DFT results

PET-OMat-S (machine-learned potential) gives orthorhombic BaVN3 in Cmcm a Hill shear modulus of 19.19 GPa, a Hill-averaged Young's modulus of 53.53 GPa, a Hill-averaged Poisson ratio of 0.395, a polycrystalline P-wave velocity of 4.808 km s⁻¹, a S-wave velocity of the polycrystalline material of 2.007 km s⁻¹ and a ΘD (elastic) of 267.9 K.

GGA-PBEsol predicts that orthorhombic Ca4AuAgN2 in Amm2 has a lowest optical phonon frequency at Γ (imaginary shown as negative) of 47.74 cm^-1.

GGA-PBEsol gives a neutral V_{Al} center in trigonal Co2AlGe2 in P-3m1 (supercell size: 30 atoms, reference: pure elements) a formation energy E_f of 2.38 eV.

r2SCAN meta-GGA gives a (010) slab of orthorhombic TaNbNi in Fddd (film 4.2 angstroms in thickness) a mean nearest-neighbour distance of 2.512 Å, a z_max − z_min of the slab's atomic positions of 2.846 Å and a shortest interatomic distance of 2.425 Å.

r2SCAN meta-GGA predicts that a neutral H_{i} center in monoclinic Ag2SnSb in P2_1/m (periodic cell with 32 atoms) has a maximum host-atom displacement Δr_max of 0.548 Å.

r2SCAN meta-GGA predicts that a (111) slab of cubic Mg6In2N in Fm-3m (film 20.4 angstroms in thickness) has a surface energy γ of 0.63 J m-2.

BEEF-vdW gives a Ge_{As} center in tetragonal ScAsTe in P4/nmm (1/8 substitution) a density of states within about 0.4 eV of the Fermi energy of 0.330 states/eV per atom.

PET-OMAD-S (machine-learned potential) predicts that a (100) slab of tetragonal AgCuIn2Se4 in I-42m (film 11.8 angstroms in thickness) has a surface energy γ of 0.76 J m-2.

WC predicts that a (101) slab of tetragonal V5MnRu4 in P4/mmm (film 11.5 angstroms in thickness) (remark: doubtful: it includes the strain energy of another functional's geometry) has a surface energy γ of 3.07 J m-2.

r2SCAN meta-GGA predicts that Ni substituting for Cu in ScCuSe2 in P3m1 (1 in 9) has an a of 3.909 Å, a length of lattice vector c of 6.274 Å, a mean distance between the dopant and its 4 nearest neighbours of 2.362 Å and a ΔV/V (per-atom volumes) of -0.740 %.

HSE06 hybrid DFT predicts that a neutral Pd_{Ga} center (site 1 of 3) in tetragonal Ba2PdAu3Ga4 in P-4m2 (periodic cell with 30 atoms) has a density of states within about 0.4 eV of the Fermi energy of 0.434 states/eV per atom.

r2SCAN meta-GGA gives tetragonal silicon(IV) oxide (SiO2) in I4_1/amd a calculated maximum bandgap in the neighbourhood of the Fermi energy of 6.471 eV and a calculated electronic gap between occupied and empty levels of 6.471 eV. When SiO2 (amorphous) is measured, the band gap is 9.3 eV (photoconductivity).

GGA-PBEsol predicts that Ti substituting for Sc (next to 2 As, 3 Sb and 1 Te) in Sc4Sb2AsTe in P2/m (1 in 16) has a density of states within about 0.4 eV of the Fermi energy of 0.400 states/eV per atom, a spin polarization near EF of 3.80 %, a total spin magnetic moment of the cell of 0.473 Bohr magnetons and a largest atomic spin magnetic moment of 0.328 Bohr magnetons.

vdW-DF2 predicts that trigonal TiSnPtSe6 in P312 (remark: doubtful: the cell and its end members may not have kept one structure) has an excess enthalpy over a mechanical mixture of P-31m Sn2PtSe6 and P-31m Ti2PtSe6 of 43.86 meV/atom.

GAM predicts that the (100) surface of LaInO in P4/nmm (8.1 Å film) (remark: doubtful) has a density of states within about 0.2 eV of the Fermi energy of 0.650 states/eV per atom.

HSE06 hybrid DFT predicts that the (100) surface of Sc2NiIn2Sn4 in Cmmm (6.3 Å film) has a density of states within about 0.2 eV of the Fermi energy of 0.507 states/eV per atom.